First-principles data

1. B2 Co1 Ge1 O6 in R-3, #148: PBE+U average volume per atom 9.1 Å3/atom
2. Be2BPN4 in Pc: DFT (r2SCAN) average volume per atom 7.2 Å3/atom
3. (001)-oriented Ba1 Mg1 Si1 surface in P4/nmm, #129: DFT (PBE) work function Φ 1.70 eV
4. double perovskite Ba2CdWO6 in Fm-3m, #225: hybrid DFT (HSE06) formation energy per atom -2.42 eV per atom
5. hexagonal cobaltous oxide: r2SCAN+U G 34.7 GPa, elastic modulus 96 GPa [expt.: CoO (Fm-3m): Young's modulus 170 GPa; CoO (rock salt, Fm-3m): shear modulus 69.5 GPa (single crystal, 295 K, Hill average from single-crystal constants, ultrasonic pulse)]
6. B6 Re1 Ta2 in P-6m2, #187: DFT (PBE) formation energy per atom -0.55 eV per atom
7. MoMn4SiB2 in I4/mcm: DFT (r2SCAN) largest site-resolved magnetic moment 2.79 Bohr magnetons, magnetic polarization J 0.00 T, unsigned degree of spin polarisation at EF 0.0 %, energy advantage of parallel spin alignment over the best alternative arrangement -6 meV per magnetic atom
8. I3 O1 W1 in P4_2/mnm, #136: r2SCAN+rVV10 average volume per atom 30.1 Å3/atom
9. KCrCl3 in C2/c, double counting: following, kelvin: 600: PBEsol+DMFT at 600 K, paramagnetic largest long-lived local moment along one axis in paramagnetic DMFT 3.9 Bohr magnetons, largest single-axis instantaneous local moment from dynamical mean-field theory 3.99 Bohr magnetons
10. Al1 Bi1 Po1 Te4 in I-4, #82: r2SCAN+rVV10 calculated bandgap energy 0.60 eV
11. RbCaBr3 in Pnma: r2SCAN+rVV10 mass density 3.55 g/cm^3, energy relative to the most stable decomposition products 6 meV/atom, cohesive energy (E_coh) 3.71 eV per atom
12. Cs1 In1 Pb1 Se3 in Cmcm, #63: r2SCAN+rVV10 average volume per atom 34.0 Å3/atom
13. F5 N1 V4 in C2, #5: r2SCAN+U formation energy per atom -2.08 eV per atom
14. MnO in Pbca: r2SCAN+U mass density 4.23 g/cm^3 [expt.: MnO (Fm-3m): density 5440 kg/m³, or 5.44 g/cm³ (293 K)]
15. NaMnF5 in C2/m: DFT (r2SCAN) largest site-resolved magnetic moment 2.36 Bohr magnetons, magnetic polarization J 0.00 T, energy advantage of parallel spin alignment over the best alternative arrangement -10 meV per magnetic atom
16. Cl3 Na1 V1 in R-3, #148: r2SCAN+U mass density 2.64 g/cm^3, energy relative to the most stable decomposition products 17 meV/atom